First-principles data

| crystal | symmetry | case | theory | theoretical maximum gap around the Fermi energy [eV] | theoretical energy gap between occupied and unoccupied states [eV] |
|---|---|---|---|---|---|
| Cd$_{4}$Zn$_{2}$S$_{3}$Te$_{3}$ | P1, #1 | point defect V$_{\mathrm{S}}^{×}$ (next to 3 Cd and 1 Zn), calculated in a cell of 24 atoms | DFT-HSE06 | 1.470 | 1.470 |
| EuHBr | P4/nmm | - | LDA (VWN) | 0.214 | 0.214 |
| SrAg$_{2}$S$_{2}$ | I4$_{1}$/amd, #141 | point defect V$_{\mathrm{Ag}}^{×}$, calculated in a cell of 30 atoms | DFT-HSE06 | 2.500 | 0.000 |
| H$_{2}$CuSeO$_{5}$ | P-1, #2 | point defect S$_{\mathrm{O}}$ (site 5 of 5), 1 of 20 replaced | DFT-PBEsol | 1.047 | 0.249 |